PtSnSr (Pnma) by DFT-r2SCAN (remark: metallic, and in good metals electrons carry most of the heat) → B/G ratio 2.52, longitudinal elastic wave velocity (vl) 3.60 km/s, transverse acoustic velocity 1.83 km/s, average speed of sound 2.06 km/s, ΘD 211 K, κ_min 0.48 W/(m K)
Sr3Ag2Zn2 (C2/m) by DFT-r2SCAN (remark: metallic, and in good metals electrons carry most of the heat) → B/G ratio 2.74, longitudinal elastic wave velocity (vl) 3.11 km/s, transverse acoustic velocity 1.54 km/s, average speed of sound 1.73 km/s, ΘD 167 K, κ_min 0.36 W/(m K)
Rb2AgVSe4 (Fddd) by r2SCAN+rVV10 → B/G ratio 2.36, longitudinal elastic wave velocity (vl) 2.65 km/s, transverse acoustic velocity 1.38 km/s, average speed of sound 1.54 km/s, ΘD 148 K, κ_min 0.31 W/(m K)
BaGa5Pd2 (Immm) by DFT-r2SCAN (remark: metallic, and in good metals electrons carry most of the heat) → B/G ratio 1.82, longitudinal elastic wave velocity (vl) 4.00 km/s, transverse acoustic velocity 2.25 km/s, average speed of sound 2.50 km/s, ΘD 276 K, κ_min 0.65 W/(m K)
LuPrSe3 (Cmcm) by r2SCAN+rVV10 → B/G ratio 2.06, longitudinal elastic wave velocity (vl) 4.11 km/s, transverse acoustic velocity 2.23 km/s, average speed of sound 2.49 km/s, ΘD 250 K, κ_min 0.54 W/(m K)
FePt5 (C2/m) by DFT-r2SCAN (remark: metallic, and in good metals electrons carry most of the heat) → B/G ratio 2.99, longitudinal elastic wave velocity (vl) 4.36 km/s, transverse acoustic velocity 2.10 km/s, average speed of sound 2.36 km/s, ΘD 285 K, κ_min 0.79 W/(m K)
AuCa6Pt (Amm2) by DFT-r2SCAN (remark: metallic, and in good metals electrons carry most of the heat) → B/G ratio 2.15, longitudinal elastic wave velocity (vl) 3.31 km/s, transverse acoustic velocity 1.78 km/s, average speed of sound 1.98 km/s, ΘD 186 K, κ_min 0.38 W/(m K)
K2Na2IrO4 (P21/c) by DFT-r2SCAN → B/G ratio 2.40, longitudinal elastic wave velocity (vl) 4.23 km/s, transverse acoustic velocity 2.19 km/s, average speed of sound 2.45 km/s, ΘD 291 K, κ_min 0.76 W/(m K)
AlGaSc (P6_3/mmc) by DFT-r2SCAN (remark: metallic, and in good metals electrons carry most of the heat) → B/G ratio 1.31, longitudinal elastic wave velocity (vl) 6.45 km/s, transverse acoustic velocity 3.97 km/s, average speed of sound 4.38 km/s, ΘD 501 K, κ_min 1.2 W/(m K)
Cd3ZnO4 (P-43m) by DFT-r2SCAN → B/G ratio 5.81, longitudinal elastic wave velocity (vl) 4.73 km/s, transverse acoustic velocity 1.77 km/s, average speed of sound 2.01 km/s, ΘD 242 K, κ_min 0.75 W/(m K)
FO7RuTa2 (Cmmm) by DFT-r2SCAN → B/G ratio 1.96, longitudinal elastic wave velocity (vl) 7.26 km/s, transverse acoustic velocity 4.00 km/s, average speed of sound 4.46 km/s, ΘD 584 K, κ_min 1.6 W/(m K)
BaCrF7Mg (P2_1/c) by r2SCAN+U → B/G ratio 1.87, longitudinal elastic wave velocity (vl) 4.97 km/s, transverse acoustic velocity 2.78 km/s, average speed of sound 3.09 km/s, ΘD 392 K, κ_min 1.1 W/(m K)
CuNa2P (Cmcm) by DFT-r2SCAN → B/G ratio 1.63, longitudinal elastic wave velocity (vl) 4.77 km/s, transverse acoustic velocity 2.77 km/s, average speed of sound 3.08 km/s, ΘD 341 K, κ_min 0.80 W/(m K)
beta-NaO7P2Ti by r2SCAN+U → B/G ratio 1.96, longitudinal elastic wave velocity (vl) 6.31 km/s, transverse acoustic velocity 3.48 km/s, average speed of sound 3.88 km/s, ΘD 502 K, κ_min 1.4 W/(m K)
Au6MgPt (I4/mmm) by DFT-r2SCAN (remark: metallic, and in good metals electrons carry most of the heat) → B/G ratio 5.30, longitudinal elastic wave velocity (vl) 3.29 km/s, transverse acoustic velocity 1.28 km/s, average speed of sound 1.45 km/s, ΘD 168 K, κ_min 0.49 W/(m K)
InSb3Zr2 (P-4m2) by DFT-r2SCAN (remark: metallic, and in good metals electrons carry most of the heat) → B/G ratio 1.74, longitudinal elastic wave velocity (vl) 4.61 km/s, transverse acoustic velocity 2.63 km/s, average speed of sound 2.92 km/s, ΘD 302 K, κ_min 0.66 W/(m K)
MoNNa3O3 (Pmn2_1) by DFT-r2SCAN → B/G ratio 2.70, longitudinal elastic wave velocity (vl) 4.75 km/s, transverse acoustic velocity 2.36 km/s, average speed of sound 2.65 km/s, ΘD 316 K, κ_min 0.84 W/(m K)
B4BaBi2O10 (P2_1/c) by DFT-r2SCAN → B/G ratio 1.75, longitudinal elastic wave velocity (vl) 4.82 km/s, transverse acoustic velocity 2.74 km/s, average speed of sound 3.05 km/s, ΘD 400 K, κ_min 1.1 W/(m K)
Ga12Lu4Ni (Im-3m) by DFT-r2SCAN (remark: metallic, and in good metals electrons carry most of the heat) → B/G ratio 1.51, longitudinal elastic wave velocity (vl) 4.35 km/s, transverse acoustic velocity 2.58 km/s, average speed of sound 2.86 km/s, ΘD 329 K, κ_min 0.79 W/(m K)
GeIn2La (P4/mmm) by DFT-r2SCAN (remark: metallic, and in good metals electrons carry most of the heat) → B/G ratio 1.86, longitudinal elastic wave velocity (vl) 3.78 km/s, transverse acoustic velocity 2.12 km/s, average speed of sound 2.36 km/s, ΘD 239 K, κ_min 0.52 W/(m K)
Ba8AsN4 (C2/m) by r2SCAN+rVV10 (remark: metallic, and in good metals electrons carry most of the heat) → B/G ratio 4.23, longitudinal elastic wave velocity (vl) 2.70 km/s, transverse acoustic velocity 1.14 km/s, average speed of sound 1.29 km/s, ΘD 120 K, κ_min 0.27 W/(m K)
LaMgPt (P-62m) by DFT-r2SCAN (remark: metallic, and in good metals electrons carry most of the heat) → B/G ratio 3.01, longitudinal elastic wave velocity (vl) 3.60 km/s, transverse acoustic velocity 1.73 km/s, average speed of sound 1.94 km/s, ΘD 202 K, κ_min 0.48 W/(m K)
Ag2InRhSc4 (R-3m) by DFT-r2SCAN (remark: metallic, and in good metals electrons carry most of the heat) → B/G ratio 2.74, longitudinal elastic wave velocity (vl) 4.67 km/s, transverse acoustic velocity 2.31 km/s, average speed of sound 2.59 km/s, ΘD 286 K, κ_min 0.71 W/(m K)
Zr2Co6B (Fm-3m) by DFT-r2SCAN (remark: metallic, and in good metals electrons carry most of the heat) → B/G ratio 2.32, longitudinal elastic wave velocity (vl) 6.22 km/s, transverse acoustic velocity 3.26 km/s, average speed of sound 3.64 km/s, ΘD 476 K, κ_min 1.4 W/(m K)